Computed values

Crystal  Symmetry  Case  Functional  Remark  Result
amorphous Ga-Zn oxide (Ga:Zn = 5:1)  -  Ga atom (with a share of the trapped electrons; neighbours O at 1.86, 1.88 and 1.90 Å; nearest metal Ga at 2.43 Å; 1.55 Å from the defect) at an O vacancy holding one H (charge -1; as H on metal; the missing O was bonded to 3 Ga; nearest metals Ga at 1.5 Å, Ga at 1.5 Å, Ga at 1.8 Å, Ga at 3.3 Å and Ga at 3.5 Å)  HSE06 on r²SCAN geometries  such values missed their lab check; a learned potential made the glass; metals trap two of the electrons  ⁷¹Ga quadrupole coupling C_Q (eQV_zz/h) 18.2 MHz; asymmetry ηQ of the quadrupole coupling tensor 0.42
clean (100) surface of TiN  -  C atom (bonded to 2 H and O, and to Ti of the surface) of intact adsorbed HCHO, adsorbate coverage of 0.86 per nm²  RPBE ΔSCF on r²SCAN+rVV10 geometries  not checked against measurements  vacuum-referenced C 1s BE shift (adsorbate-free substrate's work function added) from the gas-phase HCHO value for C with bonds to 2 H and O -7.49 eV
unsupported (100) nanosheet comprising 8 cationic layers of t-HfO₂ (P42/nmc)  -  Miller indices refer to a 3.6 × 3.6 × 5.2 Å cell, 1 O per 37 Å² cell on each surface replaced by 2 F each  r²SCAN+rVV10  not checked against measurements; it may have no barrier to the lower form; only metastable  Δd_1,2/d_bulk (cation layers counted from the surface, average of both surfaces) -17.3 %; Δd_2,3/d_bulk (cation layers counted from the surface, average of both surfaces) 12.1 %; Δd_3,4/d_bulk (cation layers counted from the surface, average of both surfaces) -6.5 %; Δd_4,5/d_bulk (cation layers counted from the surface, average of both surfaces) 5.9 %
the gas-phase ligand exchange Ti(C2H5)Cl3 + Zn(C2H5)2 → Ti(C2H5)2Cl2 + Zn(C2H5)Cl  -  -  PBE0-D3(BJ)//ωB97X-D3(BJ)  not checked against measurements  ΔHr(T = 298 K) 8.1 kJ/mol
amorphous gallium zinc oxide with an atomic Ga:Zn ratio of 1:1  -  Zn atom (bonded to 4 O; 2.82 Å from the defect) at an O vacancy holding two H (charge 0; as two H on metals; the missing O was bonded to 1 Ga and 2 Zn; nearest metals Ga at 1.8 Å, Zn at 2.0 Å, Zn at 2.1 Å, Zn at 2.8 Å and Zn at 3.7 Å)  LAK on r²SCAN geometries  such values missed their lab check; a learned potential made the glass  nuclear quadrupole coupling constant C_Q of ⁶⁷Zn 27.3 MHz
monoclinic ZrO₂  -  Cr atom occupying a Zr lattice site, charge -2, spin 2, about C1 symmetry, nucleus: O with 3 Zr at 2.06 to 2.15 Å, 3.32 Å from the atom with the most spin  r²SCAN on HSE06 geometries  -  ¹⁷O NQCC -0.52 MHz; N↑ − N↓ in the atom's Voronoi cell 0.016 electrons
amorphous ZnSnO3  -  reaction Zn-O + H2O → Zn-OH + H-O of one molecule with one Zn-O bond, lowest found in a search over such bonds  PBE0-D3(BJ) on r²SCAN+rVV10 geometries  the same calculation in r2SCAN+rVV10 missed its lab check on reaction energies; a learned potential made the glass; the search is unsure in glasses with a metal; the attacked bond doesn't fully break  product-state energy with the free molecule plus empty glass as the zero of energy (negative = more stable) -0.15 eV
low-density amorphous structure of InGaZnO₄ at 5.53 grams per cubic centimetre  -  O atom (neighbours Ga at 2.12 Å (which has 5 O), In at 2.12 Å (6 O), In at 2.17 Å (5 O), In at 2.18 Å (4 O); 3.75 Å from the defect) at an O vacancy with one H 2.6 Å away (charge 0; as H on metal; the missing O was bonded to 4 In; the metals nearest to the vacant site are In at 2.1 Å, In at 2.2 Å, In at 2.6 Å, In at 2.7 Å and Ga at 3.6 Å)  DFT (r2SCAN)  not checked against measurements; a learned potential made the glass; this form is never the stable one in HSE06  ¹⁷O isotropic hfcc -35.5 MHz; smallest-magnitude principal component of the oxygen-17 hyperfine interaction -25.0 MHz; intermediate-magnitude principal value of the ¹⁷O hyperfine tensor -25.2 MHz; ¹⁷O hyperfine principal value (largest in magnitude) -56.3 MHz
Co  Fm3̄m, cubic  substitutional-interstitial Cu-O pair (Cu on the Co site), 3.05 Å pair in a 108-site cell, 3 host atoms common to both first shells, O–Co coordination number 6  DFT (r2SCAN)  -  Cu magnetic moment 0.03 μB; O magnetic moment 0.18 μB
the reactant complex of the gas-phase ligand exchange Al(CH3)2Cl + Si(CH3)3(N(CH3)2) → Al(N(CH3)2)(CH3)2 + SiCl(CH3)3  -  singlet  PBE0-D3(BJ)//ωB97X-D3(BJ)  not checked against measurements  ΔH_298 with respect to the isolated reactants -117.3 kJ/mol
α-cristobalite SiO₂(101) terminated by 4.9 non-geminal single silanol groups per nm²  -  reaction O-Mo(NtBu)2(NMe2)* + H2O → O-Mo(NtBu)(NHtBu)(NMe2)(OH)* (addition across a double bond; following O-H* + Mo(NtBu)2(NMe2)2 → O-Mo(NtBu)2(NMe2)* + HNMe2; the grafted Mo is bonded to one O of the surface), surface cell area 1.63 nm²  HSE06-D3(BJ)//r²SCAN+rVV10  not checked against measurements  energy barrier measured from the adsorbed state 0.73 eV; transition-state energy relative to the separated reactants 0.01 eV; backward reaction barrier 0.38 eV
InP  F4̄3m, cubic  C_In at the In core of the 90° Shockley partial dislocation, Burgers vector 1/6⟨112⟩, line along ⟨110⟩, glide plane (111), core structure: glide set, with the double-period reconstruction, one defect per 16.7 Å of line  HSE06 on r²SCAN geometries  the same calculation in r2SCAN missed its lab check in Si; the core shifts or is rebuilt, so it depends on the defects' spacing; includes the potential of a charged line, which depends on the cell  dislocation binding energy (positive = attractive), EF at 64% of the gap above the VBM, charge +2 at the core and +1 in the bulk 1.53 eV